Computed values

Within RPBE, interstitial H at the Σ3 (112)[1-10] symmetric tilt grain boundary in fluorite CoSi2 (GB solute coverage = 0.96 atoms nm⁻²) (remark: not checked against measurements) is found to have an energy of segregation from the same kind of site in bulk CoSi2 to the most stable site (negative if bound) of -0.43 eV.